According to r2SCAN meta-GGA, Sc2CSb (R-3m) has an average Bader volume of Sc of 10.7 Å^3, an average Bader volume of C of 18.6 Å^3 and an average Bader volume of Sb of 32.3 Å^3.
At the r2SCAN meta-GGA level, the Mg-Cu-Al compound Mg$_{2}$Cu$_{2}$Al (Immm, No. 71) shows an average Bader volume of Mg of 6.5 Å^3, an average Bader volume of Cu of 26.3 Å^3 and an average Bader volume of Al of 15.5 Å^3.
According to r2SCAN meta-GGA, the rubidium lithium cadmium oxide RbLiCd$_{3}$O$_{4}$ (Cm, No. 8) has an average Bader volume of Rb of 23.2 Å^3, an average Bader volume of Li of 3.1 Å^3, an average Bader volume of Cd of 17.4 Å^3 and an average Bader volume of O of 15.2 Å^3.
At the r2SCAN meta-GGA level, triiron aluminide (Fe$_{3}$Al) (Immm, No. 71) shows an average Bader volume of Fe of 13.6 Å^3 and an average Bader volume of Al of 8.0 Å^3.
At the r2SCAN meta-GGA level, the lithium copper neptunium sulfide Li$_{3}$CuNp$_{2}$S$_{6}$ (C2/m, No. 12) shows an average Bader volume of Li of 3.8 Å^3, an average Bader volume of Cu of 13.3 Å^3, an average Bader volume of Np of 18.5 Å^3 and an average Bader volume of S of 28.6 Å^3.
At the r2SCAN+U level, ReMnSr$_{2}$O$_{6}$ double perovskite shows an average Bader volume of Sr of 15.9 Å^3, an average Bader volume of Mn of 9.2 Å^3, an average Bader volume of Re of 9.2 Å^3 and an average Bader volume of O of 12.9 Å^3.
According to r2SCAN meta-GGA, K2Ag2GeS4 (Fddd) has an average Bader volume of K of 21.9 Å^3, an average Bader volume of Ag of 23.4 Å^3, an average Bader volume of Ge of 12.9 Å^3 and an average Bader volume of S of 30.3 Å^3.
According to r2SCAN+rVV10, C3H10ClNO3 (P212121) has an average Bader volume of C of 7.4 Å^3, an average Bader volume of H of 4.0 Å^3, an average Bader volume of O of 18.7 Å^3, an average Bader volume of N of 12.6 Å^3 and an average Bader volume of Cl of 33.6 Å^3.
At the r2SCAN meta-GGA level, FeCo6 (C2/m) shows an average Bader volume of Fe of 10.6 Å^3 and an average Bader volume of Co of 11.2 Å^3.
At the r2SCAN meta-GGA level, K3NaRu2O8 (C2/c) shows an average Bader volume of K of 19.2 Å^3, an average Bader volume of Na of 8.2 Å^3, an average Bader volume of Ru of 12.4 Å^3 and an average Bader volume of O of 17.6 Å^3.
According to r2SCAN meta-GGA, NiAl3 (Cmcm) has an average Bader volume of Ni of 27.7 Å^3 and an average Bader volume of Al of 10.0 Å^3.
According to r2SCAN meta-GGA, Ba4MnPa3O12 (Im-3m) has an average Bader volume of Ba of 25.0 Å^3, an average Bader volume of Mn of 10.5 Å^3, an average Bader volume of Pa of 15.4 Å^3 and an average Bader volume of O of 15.2 Å^3.